Ta(HCl)(NH)Cl4 adsorbed on N-terminated ε-TaN(10-11) by rev-vdW-DF2 -> d(Ta_ads–N_surf), shortest 1.94 angstrom, nearest-neighbour distance from adsorbate Ta to surface Ta 3.00 angstrom, d(Cl_ads–Ta_surf), shortest 2.50 angstrom, d(N_ads–Ta_surf), shortest 2.25 angstrom, maximum Ta-Cl bond length within the adsorbate 2.84 angstrom, length of the Cl–H bond in the adsorbed state 1.32 angstrom